Crystal  Space group  Method  Remark  B/G ratio  Longitudinal speed of sound [km/s]  Transverse elastic wave velocity v$_t$ [km/s]  Average sound velocity [km/s]  Debye temperature (Θ$_D$) [K]  Minimum lattice thermal conductivity κ$_{min}$ [W m⁻¹ K⁻¹]
orthorhombic La$_2$PdPt$_2$  Immm, orthorhombic  r2SCAN  metallic, and in good metals electrons carry most of the heat  3.65  3.48  1.56  1.76  184  0.45
monoclinic SrTiGeO$_5$  C2/c, monoclinic  r2SCAN  -  2.56  6.40  3.24  3.63  463  1.3
monoclinic Sr$_2$GaSnAs  P2$_1$/m, monoclinic  r2SCAN+rVV10  -  1.66  3.67  2.12  2.36  223  0.44
tetragonal Cu$_2$InGaS$_4$  I-4, tetragonal  r2SCAN  -  2.45  5.16  2.65  2.97  326  0.79
monoclinic Ba$_2$PtSb$_2$  C2/m, monoclinic  r2SCAN+rVV10  metallic, and in good metals electrons carry most of the heat  1.97  3.28  1.80  2.01  186  0.37
tetragonal LaMg$_4$Ni$_2$  P4$_2$/mnm, tetragonal  r2SCAN  metallic, and in good metals electrons carry most of the heat  2.52  4.53  2.31  2.59  283  0.69
tetragonal Ca$_2$Ni$_3$GaGe$_4$  P-4m2, tetragonal  r2SCAN  metallic, and in good metals electrons carry most of the heat  2.47  4.99  2.56  2.86  333  0.86
monoclinic Y$_6$As$_2$PTe$_3$  C2/m, monoclinic  r2SCAN+rVV10  metallic, and in good metals electrons carry most of the heat  1.55  4.94  2.91  3.22  323  0.68
Ba3In2TeO9  P-3m1  r2SCAN  -  1.78  5.77  3.27  3.64  444  1.2
tetragonal ScPd$_5$Zn$_2$  I4/mmm, tetragonal  r2SCAN  metallic, and in good metals electrons carry most of the heat  2.67  4.91  2.45  2.75  333  0.90
cubic ErTl$_3$  Pm-3m, cubic  r2SCAN  metallic, and in good metals electrons carry most of the heat  3.42  2.50  1.15  1.29  130  0.30
Pd8Se  I4/mmm  r2SCAN  metallic, and in good metals electrons carry most of the heat  7.70  4.21  1.40  1.59  191  0.64
orthorhombic Y$_3$ScO$_6$  Cmc2$_1$, orthorhombic  r2SCAN  -  2.31  6.81  3.57  3.99  499  1.4
CaAl2As2  R-3m  r2SCAN  -  1.45  5.94  3.56  3.94  411  0.89
Y5CS4  I4/mmm  r2SCAN  metallic, and in good metals electrons carry most of the heat  1.56  6.17  3.63  4.02  438  1.0
monoclinic Sc$_8$As$_4$Se$_3$  C2/m, monoclinic  r2SCAN  metallic, and in good metals electrons carry most of the heat  1.52  5.74  3.40  3.76  404  0.91